{"formula": "MgZn5S3Te3", "sg": "Pm", "case": "Cu(Zn) (site 2 of 5), substitution level 1/10", "xc": "r²SCAN+rVV10", "remark": "doubtful: it includes the strain energy of another functional's geometry", "energy of substitution [eV]": 1.07}